Simulation summary

We ran HSE06 on Cu at the Ir position in Ir2Si3Ti3 [Cmcm, no. 63] (1 in 12) and found that its density of states N(E) averaged over approximately EF ± 0.4 eV is 0.443 states/eV per atom.